DFT results

Q: What does BEEF-vdW give for UPt2Sn (space group P63/mmc) (+2.4% biaxial strain in the (0001) plane, other dimensions held) (remark: doubtful)?
A: The strain-induced change in total energy is 17.51 meV per atom and the average in-plane normal stress (+ tensile, − compressive) is 4.867 GPa.